At the r²SCAN+rVV10 level, R-3m RbLaO2(10-14) on Pnma Bi2S3(100) shows a work of separation of 0.480 J/m², a shortest distance across of 2.17 Å and an interface dipole of -1.85 eV. According to r²SCAN+rVV10, Fe(110) deposited on Mg(10-10), lattice match 4 has a work of separation of 2.51 J/m², a shortest distance across of 2.62 Å and a contact potential of 1.34 eV. According to r²SCAN+rVV10, ZnF₂(110) deposited on Ba₅Sb₄(100) has a work of separation of 1.34 J/m², a shortest distance across of 2.50 Å and an interface dipole of 0.269 eV. At the r²SCAN+rVV10 level, Im-3m Ta(110) on R-3m Bi2Se3(0001) (remark: this method failed a lab check: work of separation) shows a work of separation of 2.82 J/m².